Computed values

one-shot HSE06 on r²SCAN+rVV10 orbitals and geometries gives an unsupported (001) nanosheet comprising 6 cationic layers of antipolar Pbca-HfO2 (Miller indices referred to a 10.0 × 5.2 × 5.0 Å cell, 5 H2O adsorbed per 52 Å² surface cell on each side) (remark: not checked against measurements) a relative energy (references: bulk monoclinic P21/c and free H2O, 0 K) of 17.1 meV per cation and a total energy of the corresponding bulk phase relative to the bulk m-phase (P21/c) of 56.9 meV per cation.

one-shot HSE06 on r²SCAN+rVV10 orbitals and geometries gives a free-standing (001) film of 4 cation layers cut from tetragonal (P42/nmc) Hf0.5Zr0.5O2 (indexed on a 3.6 × 3.6 × 5.2 Å cell, Hf and Zr in alternate planes, with 2 H2O taken up on each face per 26 Å² cell) (remark: not checked against measurements; it may have no barrier to the lower form; only metastable) a relative energy (references: bulk monoclinic P21/c and free H2O, 0 K) of 176.2 meV per cation.

PBEsol on r²SCAN+rVV10 geometries predicts that an unsupported 4-cation-layer ZrO2 (110) slab cleaved from the centrosymmetric orthorhombic Pbcn phase (Miller indices referred to a 5.0 × 5.6 × 5.2 Å cell, 3 H2O adsorbed per 39 Å² surface cell on each side) (remark: not checked against measurements; the Pbcn crystal isn't quite a minimum; it may have no barrier to the lower form; only metastable) has a relative energy (references: bulk monoclinic P21/c and free H2O, 0 K) of 40.3 meV per cation.